{"compound": "rhombohedral trizinc tellurate", "space_group": "No. 148", "method": "r2SCAN with spin–orbit coupling", "spin splitting of the valence band [meV]": 0.00, "linear-in-k valence-band spin-splitting parameter [eV Å]": 0.00, "conduction-band spin splitting Δc [meV]": 0.00, "SOC-induced spin-splitting parameter α (conduction band) [eV Å]": 0.00}
{"compound": "tetragonal PbAgNaF6", "space_group": "No. 102", "method": "r2SCAN with spin–orbit coupling", "spin splitting of the valence band [meV]": 4, "conduction-band spin splitting Δc [meV]": 0.00}
{"compound": "orthorhombic InBa2TlO5", "space_group": "No. 46", "method": "r2SCAN with spin–orbit coupling", "spin splitting of the valence band [meV]": 0.00, "conduction-band spin splitting Δc [meV]": 0.00, "SOC-induced spin-splitting parameter α (conduction band) [eV Å]": 0.06}
{"compound": "rhombohedral Mg9Ge5", "space_group": "No. 148", "method": "r2SCAN with spin–orbit coupling", "spin splitting of the valence band [meV]": 0.00, "linear-in-k valence-band spin-splitting parameter [eV Å]": 0.00, "conduction-band spin splitting Δc [meV]": 0.00, "SOC-induced spin-splitting parameter α (conduction band) [eV Å]": 0.00}
{"compound": "NbClF8", "space_group": "Pcca", "method": "r2SCAN with spin–orbit coupling", "spin splitting of the valence band [meV]": 0.00, "linear-in-k valence-band spin-splitting parameter [eV Å]": 0.00, "conduction-band spin splitting Δc [meV]": 0.00, "SOC-induced spin-splitting parameter α (conduction band) [eV Å]": 0.00}
{"compound": "tetragonal SrNa2AsH", "space_group": "No. 123", "method": "r2SCAN with spin–orbit coupling", "spin splitting of the valence band [meV]": 0.00, "linear-in-k valence-band spin-splitting parameter [eV Å]": 0.00, "conduction-band spin splitting Δc [meV]": 0.00, "SOC-induced spin-splitting parameter α (conduction band) [eV Å]": 0.00}
{"compound": "γ-Sr2GeSe4", "method": "r2SCAN with spin–orbit coupling", "spin splitting of the valence band [meV]": 0.00, "linear-in-k valence-band spin-splitting parameter [eV Å]": 0.09, "conduction-band spin splitting Δc [meV]": 0.00}
{"compound": "monoclinic Ag3PoF7", "space_group": "No. 8", "method": "r2SCAN with spin–orbit coupling", "spin splitting of the valence band [meV]": 53, "conduction-band spin splitting Δc [meV]": 40, "SOC-induced spin-splitting parameter α (conduction band) [eV Å]": 0.32}
{"compound": "rhombohedral ZnKP3O9", "space_group": "No. 146", "method": "r2SCAN with spin–orbit coupling", "spin splitting of the valence band [meV]": 0.00, "conduction-band spin splitting Δc [meV]": 0.00}
{"compound": "Na3NpHf2N6", "space_group": "C2/m", "method": "r2SCAN with spin–orbit coupling", "spin splitting of the valence band [meV]": 0.00, "linear-in-k valence-band spin-splitting parameter [eV Å]": 0.00, "conduction-band spin splitting Δc [meV]": 0.00, "SOC-induced spin-splitting parameter α (conduction band) [eV Å]": 0.00}
{"compound": "CaVSbO6", "space_group": "P-31c", "method": "r2SCAN with spin–orbit coupling", "spin splitting of the valence band [meV]": 0.00, "linear-in-k valence-band spin-splitting parameter [eV Å]": 0.00, "conduction-band spin splitting Δc [meV]": 0.00, "SOC-induced spin-splitting parameter α (conduction band) [eV Å]": 0.00}
{"compound": "monoclinic C15H14BrN2O3V", "space_group": "No. 7", "method": "r2SCAN with spin–orbit coupling", "spin splitting of the valence band [meV]": 4, "conduction-band spin splitting Δc [meV]": 0.00}
{"compound": "triclinic C26H40P2", "space_group": "No. 2", "method": "r2SCAN with spin–orbit coupling", "spin splitting of the valence band [meV]": 0.00, "linear-in-k valence-band spin-splitting parameter [eV Å]": 0.00, "conduction-band spin splitting Δc [meV]": 0.00, "SOC-induced spin-splitting parameter α (conduction band) [eV Å]": 0.00}
{"compound": "olivine-type Mg2GeSe4", "method": "r2SCAN with spin–orbit coupling", "spin splitting of the valence band [meV]": 0.00, "linear-in-k valence-band spin-splitting parameter [eV Å]": 0.00, "conduction-band spin splitting Δc [meV]": 0.00, "SOC-induced spin-splitting parameter α (conduction band) [eV Å]": 0.00}
{"compound": "orthorhombic Sr3KBr7", "space_group": "No. 63", "method": "r2SCAN with spin–orbit coupling", "spin splitting of the valence band [meV]": 0.00, "linear-in-k valence-band spin-splitting parameter [eV Å]": 0.00, "conduction-band spin splitting Δc [meV]": 0.00, "SOC-induced spin-splitting parameter α (conduction band) [eV Å]": 0.00}
{"compound": "Rb2In2B2P4O16(OH)2", "space_group": "P-1", "method": "r2SCAN with spin–orbit coupling", "spin splitting of the valence band [meV]": 0.00, "linear-in-k valence-band spin-splitting parameter [eV Å]": 0.00, "conduction-band spin splitting Δc [meV]": 0.00, "SOC-induced spin-splitting parameter α (conduction band) [eV Å]": 0.00}
{"compound": "tetragonal PaLaSi2O8", "space_group": "No. 119", "method": "r2SCAN with spin–orbit coupling", "spin splitting of the valence band [meV]": 0.00, "conduction-band spin splitting Δc [meV]": 37}
{"compound": "cubic InRbCs2F6", "space_group": "No. 225", "method": "r2SCAN with spin–orbit coupling", "spin splitting of the valence band [meV]": 0.00, "linear-in-k valence-band spin-splitting parameter [eV Å]": 0.00, "conduction-band spin splitting Δc [meV]": 0.00, "SOC-induced spin-splitting parameter α (conduction band) [eV Å]": 0.00}
{"compound": "monoclinic ZnBaAs2O7", "space_group": "No. 14", "method": "r2SCAN with spin–orbit coupling", "spin splitting of the valence band [meV]": 0.00, "linear-in-k valence-band spin-splitting parameter [eV Å]": 0.00, "conduction-band spin splitting Δc [meV]": 0.00, "SOC-induced spin-splitting parameter α (conduction band) [eV Å]": 0.00}
{"compound": "tetragonal Hf2ON2", "space_group": "No. 139", "method": "r2SCAN with spin–orbit coupling", "spin splitting of the valence band [meV]": 0.00, "linear-in-k valence-band spin-splitting parameter [eV Å]": 0.00, "conduction-band spin splitting Δc [meV]": 0.00, "SOC-induced spin-splitting parameter α (conduction band) [eV Å]": 0.00}
{"compound": "monoclinic KBr2Cl", "space_group": "No. 8", "method": "r2SCAN with spin–orbit coupling", "spin splitting of the valence band [meV]": 1, "conduction-band spin splitting Δc [meV]": 7}
{"compound": "In3PaF8", "space_group": "Pm-3m", "method": "r2SCAN with spin–orbit coupling", "spin splitting of the valence band [meV]": 0.00, "linear-in-k valence-band spin-splitting parameter [eV Å]": 0.00, "conduction-band spin splitting Δc [meV]": 0.00, "SOC-induced spin-splitting parameter α (conduction band) [eV Å]": 0.00}
{"compound": "ZnInAlTe3Se", "space_group": "P1", "method": "r2SCAN with spin–orbit coupling", "spin splitting of the valence band [meV]": 17, "linear-in-k valence-band spin-splitting parameter [eV Å]": 0.54, "conduction-band spin splitting Δc [meV]": 9, "SOC-induced spin-splitting parameter α (conduction band) [eV Å]": 0.25}
{"compound": "monoclinic C14H17NO2", "space_group": "No. 4", "method": "r2SCAN with spin–orbit coupling", "spin splitting of the valence band [meV]": 0.00, "conduction-band spin splitting Δc [meV]": 0.00}
{"compound": "monoclinic C3H8BrNPd", "space_group": "No. 14", "method": "r2SCAN with spin–orbit coupling", "spin splitting of the valence band [meV]": 0.00, "linear-in-k valence-band spin-splitting parameter [eV Å]": 0.00, "conduction-band spin splitting Δc [meV]": 0.00, "SOC-induced spin-splitting parameter α (conduction band) [eV Å]": 0.00}
{"compound": "C10H11NO2", "space_group": "P21", "method": "r2SCAN with spin–orbit coupling", "spin splitting of the valence band [meV]": 2, "conduction-band spin splitting Δc [meV]": 0.00}
{"compound": "monoclinic UZnSrO5", "space_group": "No. 15", "method": "r2SCAN with spin–orbit coupling", "spin splitting of the valence band [meV]": 0.00, "linear-in-k valence-band spin-splitting parameter [eV Å]": 0.00, "conduction-band spin splitting Δc [meV]": 0.00, "SOC-induced spin-splitting parameter α (conduction band) [eV Å]": 0.00}
{"compound": "orthorhombic sodium tin tribromide", "space_group": "No. 36", "method": "r2SCAN with spin–orbit coupling", "spin splitting of the valence band [meV]": 42, "conduction-band spin splitting Δc [meV]": 19, "SOC-induced spin-splitting parameter α (conduction band) [eV Å]": 0.17}
{"compound": "Cs2AgLuBr6", "space_group": "Fm-3m", "method": "r2SCAN with spin–orbit coupling", "spin splitting of the valence band [meV]": 0.00, "linear-in-k valence-band spin-splitting parameter [eV Å]": 0.00, "conduction-band spin splitting Δc [meV]": 0.00, "SOC-induced spin-splitting parameter α (conduction band) [eV Å]": 0.00}
{"compound": "La3Y13O24", "space_group": "P1", "method": "r2SCAN with spin–orbit coupling", "spin splitting of the valence band [meV]": 21, "conduction-band spin splitting Δc [meV]": 0.00}
{"compound": "rhombohedral ScBiF6", "space_group": "No. 148", "method": "r2SCAN with spin–orbit coupling", "spin splitting of the valence band [meV]": 0.00, "linear-in-k valence-band spin-splitting parameter [eV Å]": 0.00, "conduction-band spin splitting Δc [meV]": 0.00, "SOC-induced spin-splitting parameter α (conduction band) [eV Å]": 0.00}
{"compound": "orthorhombic Ag2ZrSe2O6F2", "space_group": "No. 64", "method": "r2SCAN with spin–orbit coupling", "spin splitting of the valence band [meV]": 0.00, "linear-in-k valence-band spin-splitting parameter [eV Å]": 0.00, "conduction-band spin splitting Δc [meV]": 0.00, "SOC-induced spin-splitting parameter α (conduction band) [eV Å]": 0.00}